Within DFT-PBEsol, BaO₆PbSnZr in Pmmm is found to have an effective mass of electrons of 0.44 mₑ.
Pb₂AlTaO₆ (lead aluminum tantalum oxide) in P4/mmm was studied in DFT-PBEsol (remark: doubtful), where its effective mass of electrons equals 0.41 mₑ.
Within DFT-PBEsol, theta-Al₂O₃ (-0.8% biaxial strain in the (001) plane) is found to have an effective mass of electrons of 0.38 mₑ.
Within DFT-PBEsol, In₃GaAl₄O₁₂ (indium gallium aluminum oxide) in R3 is found to have an effective mass of electrons of 0.30 mₑ.
Within DFT-PBE, PbHfO2S in P4/mmm (at 6 GPa) is found to have an effective mass of electrons of 0.17 mₑ.
Within DFT-PBE, BGa₂LaO₆ in R32 is found to have an effective mass of electrons of 0.38 mₑ.
CdZn₄Te₅ (cadmium zinc telluride) in R3m was studied in DFT-PBEsol, where its effective mass of electrons equals 0.08 mₑ.
KLaHf₂O₆ (potassium lanthanum hafnium oxide) in P4/mmm was studied in PBEsol+D3(BJ)-ATM, where its effective mass of electrons equals 0.58 mₑ.
Within DFT (r2SCAN), Ba₂SrTi₃O₉ (barium strontium titanium oxide) in Cmmm is found to have an effective mass of electrons of 0.63 mₑ.
Ge₂MgN₄Sn in Cm (at 10 GPa) was studied in DFT (LDA), where its effective mass of electrons equals 0.54 mₑ.
SnSiO4 in Cc was studied in LAK, where its effective mass of electrons equals 0.49 mₑ.
Ta₃VO₁₀ (tantalum vanadium oxide) in Pm (+1.5% biaxial strain in the (001) plane) was studied in DFT (r2SCAN) (remark: doubtful), where its effective mass of electrons equals 3.29 mₑ.
Within DFT (LDA), polar orthorhombic O₂Zr (+1% biaxial strain in the (001) plane, other dimensions held) (remark: doubtful) is found to have an effective mass of electrons of 1.87 mₑ.
MgZnO₂ (magnesium zinc oxide) in Cm (+1.5% uniaxial strain along [010]) was studied in r2SCAN+rVV10, where its effective mass of electrons equals 0.29 mₑ.
Ga₃AlP₄ (gallium aluminum phosphide) in Pmm2 (-3% uniaxial strain along [001], other dimensions held) was studied in PBE+D3(BJ), where its effective mass of electrons equals 0.31 mₑ.
TiWO₅ (titanium tungsten oxide) in Pm (at 2.5 GPa) was studied in DFT-PBE (remark: doubtful), where its effective mass of electrons equals 0.77 mₑ.
Within rev-vdW-DF2, Mo₃Se₂Te₆W in Cm (-0.5% uniaxial strain along [010]) (remark: doubtful) is found to have an effective mass of electrons of 0.53 mₑ.
Ge₃O₈Si in Immm (-1.2% uniaxial strain along [100]) was studied in DFT-PBE, where its effective mass of electrons equals 0.28 mₑ.
Within vdW-DF, Na₃LiBr₄ (sodium lithium bromide) in P4̄3m is found to have an effective mass of electrons of 0.42 mₑ.
Within DFT-PBEsol, GaAl4As5 in R3m is found to have an effective mass of electrons of 0.10 mₑ.
Within DFT-PBE, Ba₂InTaO₆ (barium indium tantalum oxide) in P4/mmm is found to have an effective mass of electrons of 0.45 mₑ.
Within rSCAN, orthorhombic GeS (+2% biaxial strain in the (100) plane) is found to have an effective mass of electrons of 0.30 mₑ.
Within MS2, a sheet of HfS2 is found to have an effective mass of electrons of 0.45 mₑ.
CsAu₃O₂ (cesium gold oxide) in P3̄m1 (-2.25% biaxial strain in the (10-10) plane, other dimensions held) was studied in TPSS (remark: doubtful), where its effective mass of electrons equals 1.34 mₑ.